[PBE+D3(BJ)] Zn4SiGe3N8 in P1 (remark: doubtful: it includes the strain energy of another functional's geometry): mixing energy relative to ZnGeN2 and ZnSiN2 in the Pna21 structure = 4.417 meV atom⁻¹